- SiF4 adsorption on TiN(111) carrying a complete O overlayer in the positions of the next N plane, molecular adsorption, coverage 1.08 nm⁻²: r2SCAN+rVV10 (remark: an idealized termination) d_min(Si_ads···O_surf), nonbonded 2.99 Å, largest change in d(Si–F) from the free to the adsorbed molecule 0.002 Å